First-principles data

rev-vdW-DF2 predicts that MoF6 adsorbed on CH3-precovered Mo(321) with 5.4 CH3 per nm² (in-plane cell area 1.11 nm²) (remark: this method missed its lab check on clean surfaces; it may split as it lands) has an adsorption energy (negative if bound) of -3.43 eV. rev-vdW-DF2//r2SCAN+rVV10 gives Mo(CO)6/wz-ZnO(10-10) (clean) (adsorbed as the whole molecule, 0.75 per square nanometre) (remark: not checked against measurements) an adsorption energy (negative if bound) of -1.09 eV. RPBE-D3//r2SCAN+rVV10 predicts that SiH(NMe2)3 adsorbed on bare β-Si3N4(0001) (adsorbed as the whole molecule, 0.67 per square nanometre) (remark: not checked against measurements; the surface is metastable, as it has a lower form; at best metastable, as a reacted form is lower in r2SCAN+rVV10) has an adsorption energy (negative if bound) of -2.86 eV. RPBE//rev-vdW-DF2 predicts that ScI3_ad on the Al3Sc(111) facet terminated by both Al and Sc and already bearing C2H5 at a surface density of 5.2 nm⁻² (in-plane cell area 1.16 nm²) (remark: the same calculation in rev-vdW-DF2 missed its lab check on clean surfaces) has an adsorption energy (negative if bound) of -0.23 eV. ωB97M-V//r2SCAN+rVV10 predicts that MoO2Cl2 on AlN(0001) with F:top-Al = 3:4 (adsorbed as the whole molecule, 1.00 per square nanometre) (remark: not checked against measurements; the slab has an unscreened polarization field; a bond of the surface opens) has an adsorption energy (negative if bound) of -2.73 eV. rev-vdW-DF2 gives Rh(hfac)(CO)2 adsorbed on Rh(211) precovered with 10.1 H per nm² (1.78 nm² cell, hfac: hexafluoroacetylacetonate) (remark: this method missed its lab check on clean surfaces) an adsorption energy (negative if bound) of -2.95 eV. optB88-vdW//rev-vdW-DF2 gives MoCl5* on Si-terminated Mo3Si(110) precovered by CH3* at 5.9 nm⁻² (in-plane cell area 1.35 nm²) (remark: the same calculation in rev-vdW-DF2 missed its lab check on clean surfaces; the layer rearranges into a higher form than its reference, and a lower one may exist) an adsorption energy (negative if bound) of -2.32 eV. rev-vdW-DF2 gives HF adsorbed on a PtSi(011) slab (axes b < a < c), Si-terminated and precovered with 5.1 F per nm² (in-plane cell area 1.58 nm²) (remark: this method missed its lab check on clean surfaces) an adsorption energy (negative if bound) of -0.24 eV and a change in adsorption energy from the clean surface (positive if weaker) of -0.01 eV. rev-vdW-DF2//r2SCAN+rVV10 gives CF2 on alpha-cristobalite SiO2(101) bearing 4.9 surface Cl per nm² (adsorbed as the whole molecule, 0.61 per square nanometre) (remark: not checked against measurements; at best metastable, as a reacted form is lower in r2SCAN+rVV10) an adsorption energy (negative if bound) of -0.17 eV. RPBE-D3//r2SCAN+rVV10 predicts that MgCp2 adsorbed on Si(100)-(2×1), with one F on each dimer atom (coverage 0.85 per nm², intact) (remark: not checked against measurements) has an adsorption energy (negative if bound) of -0.29 eV. rev-vdW-DF2 predicts that HfCp(NMe2)3 adsorbed on bare TiN(111), ending in Ti (adsorbed as the whole molecule, 0.68 per square nanometre) (remark: the same calculation in r2SCAN+rVV10 missed its lab check; the program warned about an electronic state; partly dissociated, with a bond stretched by over 18%; may include a change of the slab's magnetic state; at best metastable, as a reacted form is lower in r2SCAN+rVV10) has an adsorption energy (negative if bound) of -4.98 eV. r2SCAN+rVV10//rev-vdW-DF2 gives adsorbed CH2CCH2 on the Ni-terminated δ-phase Ni2Si(100) slab (lattice parameters b < a < c) with a preadsorbed SiCl coverage of 8.6 nm⁻² (in-plane cell area 1.05 nm²) (remark: the same calculation in rev-vdW-DF2 missed its lab check on clean surfaces; the layer has a lower arrangement that the search missed) an adsorption energy (negative if bound) of -0.24 eV. HSE06-D3//r2SCAN+rVV10 predicts that NH2 at the mono-H-terminated Ge(110) surface, one H per topmost Ge (adsorbed as the whole molecule, 0.74 per square nanometre) (remark: not checked against measurements; at best metastable, as a reacted form is lower in r2SCAN+rVV10; a bond of the surface opens) has an adsorption energy (negative if bound) of -0.98 eV. r2SCAN+rVV10//rev-vdW-DF2 predicts that Si2H6 on O-precovered Ru(10-15) (8.9 O/nm²) (in-plane cell area 1.35 nm²) (remark: the same calculation in rev-vdW-DF2 missed its lab check on clean surfaces; it may split as it lands; the search may have missed a lower arrangement of the layer) has an adsorption energy (negative if bound) of -1.40 eV. RPBE-D3//r2SCAN+rVV10 predicts that Mo(CO)6 adsorbed on a bare Si0.5Ge0.5(100) slab, p(2×2), dimers buckled (adsorbed as the whole molecule, 0.82 per square nanometre) (remark: the same calculation in r2SCAN+rVV10 missed its lab check; one random arrangement of the alloy; at best metastable, as a reacted form is lower in r2SCAN+rVV10) has an adsorption energy (negative if bound) of -0.46 eV. rev-vdW-DF2 predicts that AlH2(EtCp) adsorbed on Al/Ru-terminated RuAl(110) (remark: this method missed its lab check; an adsorbate's ring lies on the surface, and has nearly left its metal) has an adsorption energy (negative if bound) of -4.43 eV and a formation energy (against Al(s), CH4(g) and H2(g)) of 3.29 eV. ωB97M-V//r2SCAN+rVV10 predicts that BCl3 on a bare zinc-blende-phase ZnS(110) slab (adsorbed as the whole molecule, 0.82 per square nanometre) (remark: the same calculation in r2SCAN+rVV10 missed its lab check) has an adsorption energy (negative if bound) of -0.98 eV. vdW-DF2 predicts that Cp2Mg on the bare (110) face of W (adsorbed as the whole molecule, 0.88 per square nanometre) (remark: the same calculation in r2SCAN+rVV10 missed its lab check; partly dissociated, with a bond stretched by over 18%) has an adsorption energy (negative if bound) of -0.65 eV. optB88-vdW//rev-vdW-DF2 predicts that Si2H6 adsorbed on Si-terminated NbSi2(10-12) precovered with 6.5 Br per nm² (in-plane cell area 1.53 nm²) (remark: the same calculation in rev-vdW-DF2 missed its lab check on clean surfaces; the surface itself rearranges; an adsorbed state may be short-lived) has an adsorption energy (negative if bound) of -0.44 eV. rev-vdW-DF2 predicts that TiBr4* on Al-terminated Al3Ti(110) precovered by CH3* at 7.1 nm⁻² (in-plane cell area 1.4 nm²) (remark: this method missed its lab check on clean surfaces; an adsorbed state may be short-lived; the layer has a lower arrangement that the search missed; the search may have missed a lower arrangement of the layer; the layer is metastable) has an adsorption energy (negative if bound) of -0.42 eV. optB88-vdW//rev-vdW-DF2 gives IrH(CO)4 on O-precovered Ir(111) (7.4 O/nm²) (in-plane cell area 1.61 nm²) (remark: the same calculation in rev-vdW-DF2 missed its lab check on clean surfaces; an adsorbed state may be short-lived) an adsorption energy (negative if bound) of -1.80 eV. r2SCAN+rVV10//rev-vdW-DF2 predicts that Si3H8_ad on the CoSi(100) facet terminated by both Co and Si and already bearing Cl adatoms at an areal density of 8.5 nm⁻² (in-plane cell area 1.17 nm²) (remark: the same calculation in rev-vdW-DF2 missed its lab check on clean surfaces; the surface itself rearranges; it may split as it lands; the slab's lower magnetic state isn't used) has an adsorption energy (negative if bound) of -0.40 eV. rev-vdW-DF2//r2SCAN+rVV10 gives hexafluoroacetylacetone (enol) adsorbed on amorphous Al2O3 with 7.2 F per nm² (coverage 0.90 per nm², intact) (remark: not checked against measurements; one small patch, and a learned potential made the glass; the surface is metastable, as it has a lower form) an adsorption energy (negative if bound) of -1.22 eV. r2SCAN+rVV10 predicts that RuCp2 adsorbed on GaN(0001), with H on three in four of the top Ga atoms (adsorbed as the whole molecule, 0.95 per square nanometre) (remark: not checked against measurements; the slab has an unscreened polarization field; a bond of the surface opens) has an adsorption energy (negative if bound) of -0.91 eV.